{"formula": "[B(H₂PO₄)(OH)₂]⁰(aq)", "case": "trigonal planar, singlet, ligand bound by 1 phosphoryl O, protonated at phosphoryl O ×2; ligand, in any protonation state: phosphate", "xc": "B3LYP-D4/C-PCM with no outer waters", "bond length from B to the ligand's phosphoryl O [Å]": 1.408, "d(B–OH) [Å]": 1.357}